Formula; System; Method; Remark; Result
H-terminated Si(001)-(2×1) under −3.0% in-plane strain; "reaction Si2H6(g) + H* → SiH3* + SiH4(g) (exchange with a surface group; the molecule's Si atom gives one of its own H atoms to the leaving group, and takes the surface's) at a surface Si atom, A = 2.22 nm² per surface cell"; HSE06-D3(BJ)//r2SCAN+rVV10; not checked against measurements; "ΔE‡ (from the adsorbed state) 1.83 eV; ΔE‡ measured from the infinitely separated reactants 1.34 eV; activation energy of the reverse reaction starting from the adsorbed products 1.94 eV; effective energy barrier including the desorption step (largest climb from any state to any later state) 1.83 eV"
HfO2(-111) (monoclinic phase, bare surface); etch step CCl4(g) → CCl3 (near the surface, with no covalent bond to it) + Cl (on 1 Hf), where the CCl3 is held as a cation (CCl4 breaking its C-Cl bond), surface area of 1.31 nm² per cell; HSE06-D3(BJ)//r2SCAN+rVV10; "not checked against measurements; the saddle may be that of another motion"; "barrier height measured from the adsorbed state 1.22 eV; relative energy of the transition state, with the separated reactants as zero 0.35 eV; reverse activation barrier, Ea,rev 0.10 eV; effective barrier, defined as the largest rise from any state to a later state 1.22 eV"
α-cristobalite SiO2(101) with 4.9 Q3 silanols (single Si-OH) per nm²; "reaction O-MoCl4* + MeOH → O-MoCl3(OMe)* + HCl (co-reactant's ligand exchange; following O-H* + MoCl5 → O-MoCl4* + HCl; the grafted Mo is bonded to one O of the surface), A = 1.63 nm² per surface cell"; r2SCAN+rVV10; "this method missed its lab check on barriers; the saddle may be that of another motion"; "ΔE‡ (from the adsorbed state) 0.73 eV; ΔE‡ measured from the infinitely separated reactants -0.49 eV; activation energy of the reverse reaction starting from the adsorbed products 0.05 eV; effective energy barrier including the desorption step (largest climb from any state to any later state) 1.31 eV"
otherwise H-covered Si(110); "reaction SiH3CH3(g) → SiH2CH3* + H* (dissociative adsorption; SiH2CH3 goes to the Ge atom and H to the Si atom) at two bonded surface atoms (bare Si and bare Ge), 1.25 nm² cell"; rev-vdW-DF2//r2SCAN+rVV10; r2SCAN+rVV10 missed its lab check on barriers; "ΔE‡ (from the adsorbed state) 0.54 eV; ΔE‡ measured from the infinitely separated reactants 0.07 eV; barrier for the reverse reaction 1.89 eV; energetic span of the reaction path (largest rise from any state to a later one) 0.54 eV"
Cu2O(100) surface bearing 5.6 bridging OH groups per nm², representing the native oxide of copper; reaction aniline → NHPh* + H* (by N-H scission), A = 1.43 nm² per cell; r2SCAN+rVV10; this method missed its lab check on barriers; "barrier height measured from the adsorbed state 0.70 eV; transition-state level, with the zero of energy at the separated reactants -0.21 eV"
otherwise H-covered 4H-SiC(0001); reaction SiHCl3(g) → SiCl3* + H* (dissociative adsorption) at two neighbouring top atoms (bare Si and bare Si), A = 0.98 nm² per surface cell; rev-vdW-DF2//r2SCAN+rVV10; "r2SCAN+rVV10 missed its lab check on barriers; a barrierless path may exist; a spin crossing wasn't calculated; its electronic state is in doubt"; "ΔE‡ (from the adsorbed state) -0.05 eV; ΔE‡ measured from the infinitely separated reactants -0.39 eV; barrier for the reverse reaction 2.34 eV; energetic span of the reaction path (largest rise from any state to a later one) 0.00 eV"
a-TiO2 (4.1 OH/nm²); reaction OH* + aniline → NHPh* + H2O, A = 1.46 nm² per cell; r2SCAN+rVV10; "this method missed its lab check on barriers; one patch of a glass that a learned potential made"; "barrier height measured from the adsorbed state 1.10 eV; transition-state level, with the zero of energy at the separated reactants -0.20 eV"
otherwise H-passivated Si(001)-2×1 surface; reaction Cl* + H* → HCl(g) (recombinative desorption) at the two atoms of one dimer (Si-Cl and Sn-H), A = 2.36 nm² per surface cell; RPBE//r2SCAN+rVV10; r2SCAN+rVV10 missed its lab check on barriers; "activation energy 1.78 eV; activation energy of the reverse reaction starting from the adsorbed products 0.09 eV; effective energy barrier including the desorption step (largest climb from any state to any later state) 1.78 eV"
amorphous SiO2 with one OH group to six Si (modelled as Si36O75H6); reaction Si-O + H2O → Si-OH + H-O of one molecule with one Si-O bond, at the bond with the lowest transition state found; PBE0-D3(BJ) on r2SCAN+rVV10 geometries; "barely checked against measurements; the glass is a bond-switching model; probably about 0.2 eV too low, to judge by coupled cluster on molecules"; E_act with respect to the molecule's most favorable state next to the bond 0.71 eV
clean (100) surface of TiN; "reaction Ru(EtCp)2 → C14H17Ru* + H* (by C-H scission, on the surface's metal atoms; Ru(EtCp)2 = bis(ethylcyclopentadienyl)ruthenium) at a full inhibitor layer of 1,3-dimethylimidazol-2-ylidene (bound by IMe → C5H7N2* + ½ H2; 3.4 per nm²), A = 1.78 nm² per cell"; r2SCAN+rVV10; "not checked against measurements; its electronic state is in doubt"; barrier height measured from the adsorbed state 2.09 eV
bare C54 TiSi2(001) surface; reaction MoO2Br2 → MoO2* + Br* + Br* (in which further bonds part too), A = 1.57 nm² per cell; r2SCAN+rVV10; "this method missed its lab check on barriers; a lower path may exist; includes a rearrangement of the surface; its electronic state is in doubt; other bonds change too; the slab has a lower form"; barrier height measured from the adsorbed state 0.06 eV
a-Al2O3 (7.2 OH/nm²); reaction O-H* + Ru(chd)(CO)3 → O-Ru(CO)3(chd·H)* (Ru(chd)(CO)3 = tricarbonyl(1,3-cyclohexadiene)ruthenium), A = 1.11 nm² per cell; optB88-vdW//r2SCAN+rVV10; "r2SCAN+rVV10 missed its lab check on barriers; a lower path may exist; one patch of a glass that a learned potential made; the slab has a lower form"; "barrier height measured from the adsorbed state 1.92 eV; transition-state level, with the zero of energy at the separated reactants 0.83 eV"
hydroxylated (110) face of rutile SnO2 with 4.7 terminal OH and 4.7 bridging OH per nm²; "reaction O-Sn(NMe2)3* → O-SnH(NMe2)2* + MeN=CH2 (β-hydride elimination; following O-H* + Sn(NMe2)4 → O-Sn(NMe2)3* + HNMe2; the grafted Sn is bonded to one O and one OH of the surface), A = 1.29 nm² per surface cell"; r2SCAN+rVV10; "not checked against measurements; a lower path may exist; other bonds change too; sensitive to the slab's thickness"; "reaction barrier referenced to the starting point of the path 1.86 eV; activation energy of the reverse reaction starting from the adsorbed products 1.00 eV"
amorphous Al3O3N; reaction Al-N + H2O → Al-OH + H-N of one molecule with one Al-N bond, at one 1.87 Å bond picked for a low transition state, with the attacked Al bonded to 2 O and 2 N, and the leaving N to 4 Al at angles of 82°, 110° and 156° to the bond; r2SCAN on r2SCAN+rVV10 geometries; "barely checked against measurements; a learned potential made the glass; other bonds change too; probably about 0.2 eV too low, to judge by coupled cluster on molecules; the search is unsure in glasses with a metal"; E_act with respect to the molecule's most favorable state next to the bond 0.47 eV
Ge(100)-(2×1), with one OH and one H on each dimer, and every OH on the same side of the row; etch step (*Ge)2(*GeH)Ge(OH) + HCl(g) → (*Ge)2(*GeH)GeCl + H2O(g) (HCl replacing OH), at the Ge that starts bonded to O at 1.80, Ge at 2.44, Ge at 2.45 and Ge at 2.52 Å, whose 1.80 Å bond breaks, 1.28 nm² cell; RPBE//r2SCAN+rVV10; "r2SCAN+rVV10 missed its lab check on barriers; a higher saddle may lie on the way; the saddle covers only a later part of the step"; "kinetic barrier from the starting point of the reaction pathway -0.01 eV; transition-state energy minus the sum of the isolated reactant energies -0.12 eV; overall Ea (max. rise from any state to a later one, incl. desorption) 0.13 eV"
amorphous Si3N4 with 4.3 NH2 and 4.3 NH per nm²; "reaction [C2H3O2]* + Hf(MeCp)2Me2 → Me* + [C2H3O2]Hf(MeCp)2Me (Hf(MeCp)2Me2 = dimethylbis(methylcyclopentadienyl)hafnium) at a full inhibitor layer of acetic acid (bound by AcOH + NH2* → C2H3O2* + NH3; 4.3 per nm²), less one molecule per cell,, 1.16 nm² cell"; optB88-vdW//r2SCAN+rVV10; "not checked against measurements; crowded by its periodic images; from a constrained structure, not a true saddle; its edge-sharing tetrahedra may be unusually reactive; one patch of a glass that a learned potential made; the slab has a lower form"; barrier height measured from the adsorbed state 1.77 eV
phosphosilicate glass with one P to eight Si (modelled as Si32P4O74); reaction P=O + NH3 → P(NH2)-OH of one molecule with one P=O bond, at the bond with the lowest transition state found; r2SCAN+rVV10; "barely checked against measurements; the glass is a bond-switching model; probably about 0.2 eV too low, to judge by coupled cluster on molecules; includes the molecule's move from another atom, where it may react more easily"; E_act with respect to the molecule's most favorable state next to the bond 1.62 eV
AlN(10-10), with one NH2 on each top Al and one H on each top N; reaction N-H* + AlEt3 → N-AlEt2* + C2H6 (first ligand exchange), 0.93 nm² cell; RPBE//r2SCAN+rVV10; r2SCAN+rVV10 missed its lab check on barriers; "ΔE‡ (from the adsorbed state) 1.32 eV; ΔE‡ measured from the infinitely separated reactants 1.29 eV; activation energy of the reverse reaction starting from the adsorbed products 2.26 eV"
hydroxylated monoclinic ZrO2(-111), with 4.5 bridging OH per nm², carrying the product of O-H* + MoO2Cl2 → O-MoO2Cl* + HCl; reaction MoO2Cl* + H2 → MoHOCl(OH)*, 1.33 nm² cell; HSE06-D3(BJ)//r2SCAN+rVV10; "not checked against measurements; the precursor's own reaction is doubtful"; "barrier height measured from the adsorbed state 1.71 eV; transition-state level, with the zero of energy at the separated reactants 1.50 eV; ΔE_rxn (separated reactants → adsorbed products) 0.26 eV"
wurtzite CoO(0001) with 5.7 bridging OH per nm² (a model of cobalt's native oxide); reaction MoCl5 → MoCl4* + Cl*, 1.40 nm² cell; r2SCAN+rVV10; "this method missed its lab check on barriers; a higher saddle may lie on the way; a lower path may exist; includes a rearrangement of the surface; other bonds change too"; barrier height measured from the adsorbed state 0.40 eV
bare bixbyite In2O3(111); ligand transfer O* + CCl4 → O-CCl3* + Cl*, which hands Cl to a top In atom (originally bonded to 5 O), 1.78 nm² cell; r2SCAN+rVV10; "not checked against measurements; a lower path may exist; the ligand ends on another atom"; "barrier height measured from the adsorbed state 0.64 eV; relative energy of the transition state, with the separated reactants as zero -0.25 eV; reverse activation barrier, Ea,rev 2.84 eV; effective barrier, defined as the largest rise from any state to a later state 0.64 eV"